* LaAg(CO3)2 [Pmc21]: r2SCAN+rVV10 density 5.00 g/cm³, cohesive energy 5.98 eV/atom
* GdTiO3Cl [C2/m, no. 12]: r2SCAN+U density 5.22 g/cm³, energy above competing phases -15 meV/atom
* KLaSiO4 [Pnma]: DFT-r2SCAN density 3.97 g/cm³, energy above competing phases 52 meV/atom, cohesive energy 6.12 eV/atom
* Y3O [R-3c, no. 167]: DFT-r2SCAN density 5.04 g/cm³, energy above competing phases 99 meV/atom, cohesive energy 5.31 eV/atom, states at Fermi level 0.81 per eV per atom
* NdMn4Si2 [Cmmm, no. 65]: DFT-r2SCAN density 5.80 g/cm³, energy above competing phases 28 meV/atom, states at Fermi level 0.59 per eV per atom
* SmCuP2 [I4/mmm, no. 139]: DFT-r2SCAN density 6.51 g/cm³, energy above competing phases 37 meV/atom, states at Fermi level 0.19 per eV per atom
* Y2ScN3 [P-3m1]: DFT-r2SCAN density 5.40 g/cm³, energy above competing phases 52 meV/atom, cohesive energy 6.42 eV/atom
* Ho3AsS2 [Immm]: r2SCAN+rVV10 density 8.18 g/cm³, energy above competing phases -3 meV/atom, states at Fermi level 0.35 per eV per atom
* CrVS3 [R-3, no. 148]: DFT-r2SCAN density 3.82 g/cm³, energy above competing phases 40 meV/atom, cohesive energy 4.50 eV/atom
* spinel MgIn2S4: DFT-r2SCAN density 4.03 g/cm³, energy above competing phases -10 meV/atom, cohesive energy 3.66 eV/atom [expt.: density 4.132 g/cm³ (spinel, X-ray density)]
* perovskite-type LuRh3B: r2SCAN+rVV10 density 11.67 g/cm³, energy above competing phases -50 meV/atom, cohesive energy 6.52 eV/atom, states at Fermi level 0.63 per eV per atom
* FeCo8 [I4/mmm, no. 139]: r2SCAN+rVV10 density 8.86 g/cm³, energy above competing phases 1 meV/atom, cohesive energy 5.03 eV/atom, states at Fermi level 0.82 per eV per atom